First-principles data

compound, space group, theory, result
Sc4TaIr5, P4/mmm, r2SCAN, states at Fermi level with spin-orbit coupling 0.51 per eV per atom; cohesive energy with spin-orbit coupling 6.50 eV/atom
Hf₆ZnBi₂, P6̄2m, r2SCAN, states at Fermi level with spin-orbit coupling 0.42 per eV per atom